Simulation summary

crystal  space group  method  K/μ  v_l [km/s]  v_t [km/s]  average elastic wave velocity v_m [km/s]  Debye temperature [K]  theoretical minimum κ_L [W/m·K]
K2As3  Fmmm  r²SCAN+rVV10  1.91  3.05  1.69  1.88  179  0.36